First-principles data

Crystal  Space group  Case  Method  Remark  CBM effective mass [m_e]  lab value
magnesium oxide MgO  P4_2/mnm  -  GGA-PBEsol  -  0.35  -
anatase TiO2  I41/amd  -  rev-vdW-DF2  -  0.57  electron mass = 1 m_e (anatase, single crystal)
GeC  P3m1  -4.5% biaxial strain in the (0001) plane, other dimensions held  GFN1-xTB (tight binding)  -  0.38  -
aluminum chloride AlCl3  R-3  on the lattice of FeCl3  rVV10  -  0.48  -
Rb2SrPbBr6  P21/c  -  LDA  -  0.37  -
GeSi5  P2/m  -  LDA  doubtful  0.26  -
cadmium beryllium sulfide CdBe4S5  R3m  -  GGA-PBEsol  -  0.58  -
Lu2CH2  I-4m2  -  mBJ  -  1.62  -
ordered WS1.5Se0.5  P3m1  +3% uniaxial strain along [11-20], other dimensions held  GLLB-SC  -  0.43  -
ordered Sn0.25Ge0.75O2  Cmmm  +2.4% uniaxial strain along [010], other dimensions held  PBE+D3  -  0.20  -
PbSb2O6-type CaSb2O6  P-31m  +0.8% biaxial strain in the (10-10) plane  GGA-PBEsol  -  0.39  -
barium strontium zirconium oxide BaSrZr2O6  Amm2  +2.4% uniaxial strain along [001]  AM05  -  0.53  -
barium zirconium tin oxide Ba2ZrSnO6  P4/mmm  +2.4% biaxial strain in the (001) plane  GGA-PBE  -  0.31  -
scandium copper gallium oxide ScCu2GaO4  P-3m1  -  mBJ  -  0.58  -
W2TeO9  Cmmm  +3% shear strain between [100] and [001]  LDA  doubtful  0.24  -
HgZnS2  P3m1  -  GLLB-SC  -  0.12  -